First-principles data

OH-terminated amorphous SiO2 (4.1 OH nm⁻²), C atom (in a molecule with no bond to the surface; bonded to H, 2 C and Co; one of 5 alike) of intact adsorbed CoCp(CO)2, coverage 0.69 per nm² by HSE06 ΔSCF on r2SCAN+rVV10 geometries (remark: its lab check passed, but had no case like this; one small patch, and a learned potential made the glass; the surface is metastable, as it has a lower form) => BE(C 1s) relative to E_vac of the surface prior to adsorption (single-line experimental calibration) 290.27 eV